r²SCAN predicts that Sc<sub>5</sub>As<sub>3</sub>Te<sub>2</sub> (space group No. 166) has a bulk modulus K of 82 GPa.
r²SCAN gives Al<sub>3</sub>ReO<sub>8</sub> (space group No. 65) a bulk modulus K of 219 GPa.
r²SCAN predicts that Sc<sub>2</sub>TcAu (space group No. 123) has a bulk modulus K of 125 GPa.
r2SCAN+D4 predicts that NbSiTe (space group No. 129) has a bulk modulus K of 54 GPa.
r²SCAN predicts that MgSnO<sub>2</sub>F<sub>2</sub> (space group No. 47) has a bulk modulus K of 141 GPa.
r2SCAN+rVV10 predicts that BiSbAs<sub>2</sub> (space group No. 26) has a bulk modulus K of 32 GPa.
r²SCAN predicts that Pd<sub>3</sub>B<sub>2</sub> (space group No. 167) has a bulk modulus K of 172 GPa.
r2SCAN+U+rVV10 gives Ta<sub>2</sub>VO<sub>6</sub> (space group No. 136) a bulk modulus K of 212 GPa.